The reaction [C6H4N3]* + HfCp(NMe2)3 → NMe2* + [C6H4N3]Hf(C5H5)(NMe2)2* (HfCp(NMe2)3 = (cyclopentadienyl)tris(dimethylamido)hafnium) at a full inhibitor layer of benzotriazole (bound by benzotriazole + OH* → C6H4N3* + H2O; 4.2 per nm²) on non-crystalline HfO2 with 6.7 surface OH groups per square nanometer (at a gas pressure of 10 Pa, in a 1.19 nm² simulation cell) was studied in transition-state theory on r2SCAN+rVV10 (remark: not checked against measurements; a higher saddle may lie on the way; a product has no bond to the surface, and might desorb; from a constrained structure, not a true saddle; one patch of a glass that a learned potential made; with estimated vibrations), where its log10(k_rev/s⁻¹) at 250 °C equals -11.8.
Within transition-state theory on optB88-vdW//r2SCAN+rVV10, the reaction O-[C3H9Si]* + Ru(acac)3 → O-Ru(acac)2* + [C3H9Si]acac (Ru(acac)3 = tris(acetylacetonato)ruthenium) at a full inhibitor layer of (dimethylamino)trimethylsilane (bound by SiMe3(NMe2) + H* → SiC3H9* + C2H7N; 2.8 per nm²), less one molecule per cell, on non-crystalline SiO2 with 4.1 surface OH groups per square nanometer (at a gas pressure of 10 Pa, in a 1.45 nm² simulation cell) (remark: not checked against measurements; a higher saddle may lie on the way; crowded by its periodic images; one patch of a glass that a learned potential made; the slab has a lower form; with estimated vibrations) is found to have a common logarithm of the forward reaction rate coefficient (per second, from the adsorbed state) at 250 °C of -20.6.
The reaction MoCp2H2 → C10H11Mo* + H* (by C-H scission; MoCp2H2 = bis(cyclopentadienyl)dihydridomolybdenum) at a full inhibitor layer of aniline (bound by aniline → C6H6N* + ½ H2; 2.7 per nm²) on clean (110) surface of tungsten (lateral cell area: 1.48 nm²) was studied in r2SCAN+rVV10 (remark: not checked against measurements; the inhibitors move aside, over an unknown barrier), where its reaction energy from the separated reactants to the adsorbed products equals -0.41 eV.
TiBr4 adsorbed on a full inhibitor layer of aniline (bound by aniline → C6H6N* + ½ H2; 1.9 per nm²) on clean (0001) surface of ruthenium (lateral cell area: 1.57 nm²) was studied in transition-state theory on rev-vdW-DF2//r2SCAN+rVV10 (remark: not checked against measurements; with estimated vibrations), where its Arrhenius activation energy of molecular desorption at 400 °C equals 1.20 eV, its log10 of the rate constant for non-dissociative desorption in s⁻¹ at 250 °C equals 5.9, its log10 of the rate constant for non-dissociative desorption in s⁻¹ at 400 °C equals 8.5 and its log10 of the rate constant for non-dissociative desorption in s⁻¹ at 550 °C equals 10.1.
Within transition-state theory on r2SCAN+rVV10, the reaction Mo(CO)6 → Mo(CO)5* + CO* at a full inhibitor layer of pivalic acid (bound by tBuCOOH → C5H9O2* + ½ H2; 3.9 per nm²) on clean TiN(100) surface (at a gas pressure of 10 Pa, in a 1.78 nm² simulation cell) (remark: not checked against measurements; from a constrained structure, not a true saddle; its electronic state is in doubt; the reference layer relaxed to a lower form; with estimated vibrations) is found to have a log10 A (s⁻¹), reaction from the adsorbed state, 250 °C of 10.6 and a common logarithm of the forward reaction rate coefficient (per second, from the adsorbed state) at 250 °C of -44.9.
The reaction Mo(CO)6 → Mo(CO)5* + CO at a full inhibitor layer of octylphosphonic acid (bound by OctPO3H2 + NH2* → PC8H18O3* + NH3; 4.3 per nm²) on a-Si3N4 with 4.3 NH2/nm² and 4.3 NH/nm² (at a gas pressure of 10 Pa, in a 1.16 nm² simulation cell) was studied in transition-state theory on rev-vdW-DF2//r2SCAN+rVV10 (remark: not checked against measurements; from a constrained structure, not a true saddle; its edge-sharing tetrahedra may be unusually reactive; one patch of a glass that a learned potential made; other bonds change too; the slab has a lower form; with estimated vibrations), where its common logarithm of the forward reaction rate coefficient (per second, from the adsorbed state) at 250 °C equals -73.8.
Within RPBE//r2SCAN+rVV10, the reaction Ru(EtCp)2 → C14H17Ru* + H* (by C-H scission; Ru(EtCp)2 = bis(ethylcyclopentadienyl)ruthenium) on clean (110) surface of copper (lateral cell area: 1.08 nm²) (remark: not checked against measurements) is found to have a reaction energy from the separated reactants to the adsorbed products of 1.29 eV.
(cyclopentadienyl)trimethoxohafnium adsorbed on bare TaN(100), cubic phase, distorted (lateral cell area: 1.54 nm²) was studied in r2SCAN+rVV10 (remark: the ideal slab's distortion is peculiar to this cell), where its adsorption-induced dipole moment per cell, positive if its positive end points away from the surface equals 0.21 e Å, its work function change ΔΦ on adsorption equals -0.37 eV, its ZPE correction to the adsorption energy equals 0.11 eV and its harmonic adsorption entropy at 250 °C and 1 bar equals -300 J/(mol K).
Within transition-state theory on r2SCAN+rVV10, the reaction Mo(NtBu)2(NMe2)* + H2 → MoH(NtBu)(NHtBu)(NMe2)* on wurtzite CoO(0001) with 5.7 bridging OH per nm² (a model of cobalt's native oxide), carrying the product of O-H* + Mo(NtBu)2(NMe2)2 → O-Mo(NtBu)2(NMe2)* + HNMe2 (1.40 nm² cell, gas at 10 Pa) (remark: not checked against measurements; the product can fall back, so it assumes a further step that takes 1 s; the reference surface relaxed to a lower form) is found to have a log10 of the site-normalised net rate (s⁻¹) at 150 °C, parallel reactions not considered of -9.1, a log10 of the site-normalised net rate (s⁻¹) at 250 °C, parallel reactions not considered of -9.2, a log10 of the site-normalised net rate (s⁻¹) at 350 °C, parallel reactions not considered of -9.5 and a log10 of the site-normalised net rate (s⁻¹) at 450 °C, parallel reactions not considered of -9.7.
Within transition-state theory on r2SCAN+rVV10, tetrakis(dimethylamido)hafnium adsorbed on a full inhibitor layer of butanethiol (bound by BuSH → C4H9S* + H*; 4.4 per nm²), less one molecule per cell, on clean NiSi(010) (Pnma setting, b the shortest axis) (lateral cell area: 1.13 nm²) (remark: not checked against measurements; crowded by its periodic images; the reference layer relaxed to a lower form; the slab has a lower form; with estimated vibrations) is found to have a log10 of the rate constant for non-dissociative desorption in s⁻¹ at 150 °C of 12.7.
The reaction GeCl4 → GeCl3* + Cl* (with one of the surface's OH pulled off it and onto the Ge, so that the unit has no bond to the surface) on non-crystalline Al2O3 with 7.2 surface OH groups per square nanometer (lateral cell area: 1.11 nm²) was studied in optB88-vdW//r2SCAN+rVV10 (remark: r2SCAN+rVV10 missed its lab check on barriers; a lower path may exist; one patch of a glass that a learned potential made; the saddle may be that of another motion; the slab has a lower form), where its transition-state energy relative to the separated reactants equals -0.04 eV.
Within HSE06-D3(BJ)//r2SCAN+rVV10, the reaction Mo(CO)2(NO)* + H2 → Mo(CO)(NO)(H2)* + CO on amorphous WO3 with 4.1 OH per nm² (a model of tungsten's native oxide), carrying the product of O-H* + Mo(MeCp)(CO)2(NO) → O-Mo(CO)2(NO)* + MeCpH (lateral cell area: 1.46 nm²) (remark: not checked against measurements; an approximate top, which may be no true saddle; one patch of a glass that a learned potential made; the precursor's own reaction is doubtful) is found to have a transition-state energy relative to the separated reactants of 0.95 eV.
Within optB88-vdW//r2SCAN+rVV10, the reaction [C4H9S]* + AlCl3 → Cl* + [C4H9S]AlCl2 at a full inhibitor layer of butanethiol (bound by BuSH → C4H9S* + ½ H2; 5.9 per nm²) on clean (110) surface of molybdenum (lateral cell area: 1.54 nm²) (remark: not checked against measurements; from a constrained structure, not a true saddle; the products lie above the transition state; the top may be a constrained point on the way into the layer) is found to have a transition-state energy relative to the separated reactants of 1.72 eV.